Formula, Symmetry, System, measured, Method, Result
Ca2O2Cl3, #12, -, -, PBEsol, DOS within ~0.4 eV of EF 0.431 states/eV per atom
Y2ZrTaAs2, Immm, -, -, HSE06, DOS within ~0.4 eV of EF 0.639 states/eV per atom; maximum phonon frequency at Γ (simulation cell) 244.2 1/cm; alloy formation enthalpy from the I4/mmm parent compounds YZrAs and YTaAs 17.14 meV per atom
AlMoTi6C4, #187, -, -, r2SCAN+D3(BJ)-ATM+SOC, DOS within ~0.4 eV of EF 0.460 states/eV per atom
Pt6ScY2Ca3, #5, -, -, HSE06, DOS within ~0.4 eV of EF 0.373 states/eV per atom; alloy formation enthalpy from the Amm2 parent compounds CaYPt2 and CaScPt2 3.465 meV per atom
TiZr2Cu3N6, #12, -, -, PBEsol, DOS within ~0.4 eV of EF 0.637 states/eV per atom
Y6Sb3Te2Se, C2/m, -, -, HSE06, DOS within ~0.4 eV of EF 0.332 states/eV per atom
gamma′-tetrairon mononitride, #221, -, "ordered moment 2.01 μB (E2_1 cubic, for Fe, 3c site)", r2SCAN, DOS within ~0.4 eV of EF 0.663 states/eV per atom; spin polarisation in the vicinity of the Fermi level -74.40 %; maximum phonon frequency at Γ (simulation cell) 706.1 1/cm; highest spin moment of any atom 3.093 μB
ordered In1.5Al1.5NAs2, #156, -, -, PBEsol, DOS within ~0.4 eV of EF 0.070 states/eV per atom; shear modulus (VRH average) 35.17 GPa; Young's modulus (Voigt–Reuss–Hill average) 91.83 GPa; elastic stiffness constant C11 130.9 GPa; elastic stiffness constant C12 51.70 GPa; elastic stiffness constant C13 46.74 GPa
GaZn2Rh6Hf3, #71, at 10 GPa, -, TM, DOS within ~0.4 eV of EF 0.418 states/eV per atom
ScHfRh2, Fm-3m, -, -, optB88-vdW, DOS within ~0.4 eV of EF 0.712 states/eV per atom
InSb (indium monoantimonide), #63, "+3.6% biaxial strain in the (010) plane, other dimensions held", -, r2SCAN+D3(BJ), DOS within ~0.4 eV of EF 0.413 states/eV per atom
Re3S3Se2Te, #8, -, -, HSE06+D3(BJ), DOS within ~0.4 eV of EF 0.201 states/eV per atom